Calculated properties

Task: estimate the vdW-DF3-opt2 result for PtCd2Te2Br4 in P-3m1.
Answer: net magnetization 0.0 Bohr magnetons per atom

Q: What does anisotropic Eliashberg theory in PBEsol give for Cu4TlSe3 in P4/mmm?
A: The Tc (aniso. Eliashberg) is 0.0 K.

Q: What does PBEsol, quasi-harmonic to first order give for Co3GdB2 in P6/mmm?
A: The direction-averaged linear CTE at 300 K from PBEsol is 8.2 ppm/K, the linear thermal expansivity α averaged from 300 K to 1000 K using the PBEsol functional is 9.6 ppm/K, the PBEsol Grüneisen parameter γ at 300 K is 1.62, the thermal pressure coefficient αK_T at 300 K (PBEsol) is 5.32 MPa/K, the coefficient of linear thermal expansion parallel to the a axis at 300 K calculated with PBEsol is 4.0 ppm/K and the αb (300 K, PBEsol) is 4.0 ppm/K.

Q: What does r2SCAN+rVV10 give for HgRb6S4 in P63mc?
A: The mean atomic volume is 33 Å³/atom.

Q: What does Boltzmann equation in PET-MAD, on a structure that the potential relaxed and DFT didn't give for CaCuAs in P63/mmc (temperature: 300)?
A: The direction-averaged lattice thermal conductivity at 300 K from the phonon BTE with a machine-learning interatomic potential is 5.50 W/mK, the κL along the highest-κL direction (BTE, MLIP, 300 K) is 6.45 W/mK, the lowest directional lattice thermal conductivity at 300 K from the Boltzmann transport equation with a machine-learning interatomic potential is 3.61 W/mK, the max-to-min anisotropy ratio of the phonon thermal conductivity at 300 K from BTE calculations with a machine-learned force field is 1.78, the isotopically pure mean κL at 300 K (MLIP, BTE) is 5.60 W/mK and the average fractional linewidth Γ/ω at T = 300 K from the phonon BTE with an ML potential is 1.2 %.

Q: What does r2SCAN, from the optical spectrum give for TiWP2 in Imm2?
A: The free-carrier plasma frequency ωp is 1.56 eV.

Q: What does DFT (r2SCAN) give for TlGeSbO6 in P312 (remark: or more)?
A: The energy separation to the next conduction band at the CBM is 5.00 eV and the smallest vertical gap to the next band up among states near the conduction band edge is 5.00 eV.

Task: estimate the DFT (PBEsol) result for YOs4P12 in Im-3.
Answer: average linear CTE at 300 K from full quasi-harmonic PBEsol calculations 7.5 ppm/K and PBEsol percentage of the other modes' thermal expansion cancelled at 300 K by phonons that stiffen on expansion 0.0 %

Task: estimate the DFT (r2SCAN) result for Nb4CaBaO8 in P2/c.
Answer: mean atomic volume 13 Å³/atom

Q: What does r2SCAN+rVV10 give for Lu2PbO2 in I4/mmm?
A: The theoretical density is 10.28 g cm⁻³, the energy relative to competing phases is -21 meV per atom, the E_coh is 6.37 eV atom⁻¹ and the density of states at the Fermi level is 0.21 per eV per atom.

Task: estimate the hybrid DFT (HSE06) result for lucabindiite (KAs4O6Cl).
Answer: calculated direct band gap 4.84 eV

Q: What does a calculation of effective masses (r2SCAN on HSE06's structure, without spin-orbit coupling) give for CdZnGe2P4 in I-4?
A: The average effective mass of holes is 0.45 mₑ, the electron density-of-states effective mass is 0.45 mₑ, the smallest principal value of the conduction-band effective mass tensor is 0.25 mₑ, the electron effective mass in the heaviest direction is 0.28 mₑ, the energy separation to the next conduction band at the CBM is 0.41 eV and the hole DOS mass is 0.64 mₑ.

Task: estimate the r2SCAN+rVV10 result for TlF (thallous fluoride) in F-43m.
Answer: theoretical density 6.98 g cm⁻³, energy relative to competing phases 172 meV per atom and E_coh 3.34 eV atom⁻¹
Experiment gives TlF (Pbcm) a density of 8.23 g/cm³ (277 K) and a cohesive energy of 582 kJ/mol (heats of formation).

Task: estimate the r2SCAN+rVV10 result for Zn2P2Se6 (zinc phosphorus triselenide) in R-3.
Answer: mean atomic volume 23 Å³/atom

Task: estimate the DFT (r2SCAN) result for Sn(SeO3)2 (stannic selenite) in P-3 (window: 700 1400).
Answer: Raman shift of the strongest line from 700 to 1400 cm⁻¹ 895 1/cm, Raman scattering efficiency of the strongest peak in the 700–1400 cm⁻¹ range 42.2 10⁻⁹ per cm and steradian, Raman efficiency summed over all non-longitudinal modes between 700 and 1400 cm⁻¹ 42.2 10⁻⁹ per cm and steradian, contribution of the strongest Raman mode between 700 and 1400 cm⁻¹ to the total peak area above 50 cm⁻¹ (without longitudinal optical modes) 5 % and highest zone-centre vibrational wavenumber excluding the longitudinal-optical (LO) shift 895 1/cm

Task: estimate the DFT (r2SCAN) result for GaMg2ScY2 in P4/mmm (remark: the magnetic order is undecided).
Answer: net magnetization 0.0 Bohr magnetons per atom

Task: estimate the r2SCAN+rVV10 result for Cs6TlPb8 in R-3.
Answer: transport spin polarisation Pt (negative for minority spin) 0.0 %, root mean square Fermi velocity 9.18 10⁵ m/s, smallest principal plasma frequency 0.22 eV, ρλ product 99.3 10⁻¹⁶ Ω m², resistivity–mean free path product along the most favorable axis 33.4 10⁻¹⁶ Ω m² and highest plasma frequency ωp in any direction 3.75 eV

Q: What does DFT (PBE) give for Nb2BP in P63/mmc?
A: The smallest principal plasma frequency is 2.88 eV, the highest Drude plasma frequency along any direction is 4.16 eV, the root mean square Fermi velocity is 4.48 10⁵ m/s, the ρλ product is 20.7 10⁻¹⁶ Ω m², the resistivity–mean free path product along the most favorable axis is 14.8 10⁻¹⁶ Ω m² and the resistivity scaling figure of merit ρ0 × λ (worst axis) is 25.8 10⁻¹⁶ Ω m².

Task: estimate the r2SCAN+rVV10 result for LiPo in Fm-3m.
Answer: theoretical density 7.20 g cm⁻³, energy relative to competing phases 276 meV per atom, E_coh 2.50 eV atom⁻¹ and density of states at the Fermi level 0.71 per eV per atom

Q: What does DFT (PBEsol) give for Rh5RuSr3P6 in C2?
A: The electrical resistivity due to phonon scattering at 300 K along the least resistive direction is 156.52 μΩ·cm, the maximum-to-minimum directional resistivity ratio is 2.19, the ρph(77 K) from Ziman's resistivity formula is 28.41 μΩ·cm, the relative temperature coefficient of the electron-phonon resistivity, d(ln ρ)/dT, at 300 K is 0.391 % per K, the Drude scattering time τ at 300 K is 8.0 fs and the ħω_p (PBEsol) is 1.65 eV.

Task: estimate the DFT (r2SCAN) result for La3Rh2P in Cmmm.
Answer: mean atomic volume 25 Å³/atom

Q: What does rev-vdW-DF2 give for GeBiAt in R-3m?
A: The mean atomic volume is 36 Å³/atom.

Task: estimate the DFT (r2SCAN) result for BiDy2N in P4/nmm (remark: 4f moments left out).
Answer: net magnetization 0.0 Bohr magnetons per atom

Task: estimate the r2SCAN+rVV10 result for YSeS in P21/c.
Answer: ΔHf -1.9 eV atom⁻¹